r²SCAN+SOC predicts that the (0001) facet of Ir$_2$MgSn$_2$ in P$\bar{3}$m1 (10.8 Å film) has a density of states N(E) averaged over approximately E$_F$ ± 0.2 eV of 0.473 states/eV per atom.